First-principles data

Calculations on a sheet of FeOCl-type ZrNCl (2 monolayers) with r2SCAN+rVV10 yield an ionization potential of 6.76 eV.

With PBEsol, we obtain for a (010) film of Co-Ni-Ga compound Co₅NiGa₆ (≈12-Å-thick layer, film plane {110} in the underlying cubic frame, outermost Co exchanged for Ru) a calculated E_g of 0.00 eV.

With r2SCAN, we obtain for the (110) surface of NiCu3 (space group P4/mmm) (8.8 Å film) a calculated E_g of 0.00 eV. As measured, bulk Cu0.75Ni0.25 (alloy, Fm-3m) has a band gap of 0 eV (metallic, no gap).

With HSE06, we obtain for a (010) slab of Rb₂WF₄Cl₂ (space group No. 12) (6.2 Å thick layer) a calculated E_g of 1.51 eV.

With PBEsol, we obtain for the Ag-Cu-In compound Ag₄CuIn₃ (space group No. 156) a N(E) within ~0.4 eV of E_F of 0.287 states/eV per atom.

With r2SCAN, we obtain for the Ag_Hg defect in Rb₂NaHgF₆ (rubidium sodium mercury fluoride) (space group No. 225) (site fraction 1/4) a substitutional energy of 0.09 eV.

Calculations on beta-Y₂Si₂O₇ with vdW-DF3-opt2 yield a calculated largest gap near E_F of 4.756 eV and a calculated occupied-unoccupied gap of 4.756 eV.

Calculations on a neutral S vacancy in Pd2AgS3 (space group P-3m1) (36-atom cell, from the pure elements) with MACE-MPA-0+D3(BJ) (machine-learned potential) yield an E_form of 1.64 eV.